First-principles data

Compound; Symmetry; expt.; Method; Shear modulus [GPa]; Young's modulus [GPa]; Poisson ratio; Density [g/cm³]; Hydrostatic bulk modulus [GPa]; Universal anisotropy index
Ti3CP; Cmcm; -; r²SCAN; 124; 303; 0.23; 4.75; 183; 0.35
GaIrHfMg; F-43m; -; r²SCAN; 44.1; 120; 0.36; 11.6; 144; 3.1
AlZn2PtSr; Imm2; -; r²SCAN; 26.7; 71.2; 0.34; 7.27; 71.4; 0.70
AgRuP2O8; C2/m; -; r²SCAN; 32.3; 80.3; 0.24; 4.40; 34.3; 5.9
Pt8Ru2Ni; C2/m; -; r²SCAN; 101; 269; 0.33; 18.8; 261; 0.24
Zr2MgO5; Cmcm; -; r²SCAN; 63.0; 166; 0.32; 4.42; 153; 0.68
Sn3Au3K; Pmmn; -; r²SCAN; 20.8; 56.1; 0.34; 9.61; 59.2; 0.54
Ga3Zn2Ba3; C2/m; -; r²SCAN; 17.8; 44.9; 0.26; 5.22; 31.1; 1.3
BiPdMg2; P4/mmm; -; r²SCAN; 12.8; 35.8; 0.40; 7.17; 58.4; 1.3
Hf4O; Fdd2; -; r²SCAN; 79.2; 201; 0.27; 13.3; 145; 0.32
Zn4Mg8Ba; I4/mmm; -; r²SCAN; 30.1; 73.5; 0.22; 3.55; 43.8; 0.32
VNbCu6Se8; P-42m; -; r²SCAN; 24.3; 60.4; 0.24; 5.41; 39.0; 0.23
GaZrCu2; Fm-3m; -; r²SCAN; 44.3; 120; 0.36; 8.10; 142; 0.87
NiMn3Sc2; P63/mmc; -; r²SCAN; 59.4; 143; 0.20; 5.47; 79.3; 0.07
CuPtHf4; Cmmm; -; r²SCAN; 57.5; 152; 0.32; 14.2; 145; 0.73
Al2Cu3La; Cmmm; -; r²SCAN; 55.2; 140; 0.27; 6.30; 102; 0.21
Zn2PdY2; C2/m; -; r²SCAN; 21.1; 58.2; 0.38; 6.51; 78.1; 1.2
C12H28Cd3N30O2; C2; -; r²SCAN+rVV10; 11.8; 31.6; 0.34; 2.38; 30.5; 0.82
Pt6Zn2B; Fm-3m; -; r²SCAN; 55.0; 152; 0.39; 16.9; 224; 0.00
Ni2CoTa; P4/mmm; -; r²SCAN; 125; 322; 0.29; 12.5; 252; 0.35
Ca2YRuO6; P21/c; -; r²SCAN; 75.3; 194; 0.29; 4.78; 153; 0.34
Tutton salt Rb2Cu(SO4)2·6H2O; -; density = 2.57 g/cm³; r²SCAN; 10.2; 27.1; 0.33; 2.61; 26.7; 0.79
NiFeYP2; I-4m2; -; r²SCAN; 98.4; 240; 0.22; 6.26; 142; 0.17
HfCrCa2O6; P21/c; -; r²SCAN+U; 103; 261; 0.26; 5.82; 183; 0.11